Calculated properties

| Crystal | Symmetry | Case | Functional | Remark | Result |
|---|---|---|---|---|---|
| KHClI | Pm, monoclinic | - | HSE06 | - | theoretical widest DOS gap near the Fermi level EF 4.877 eV; theoretical HOMO-LUMO gap 4.877 eV |
| Mg2CdHgTe4 | I-4 | Bi substituting for Te, 1 in 16 | HISS | doubtful | theoretical widest DOS gap near the Fermi level EF 1.145 eV; total spin magnetic moment of the cell 1 μ_B; maximum site-projected spin moment 0.295 μ_B |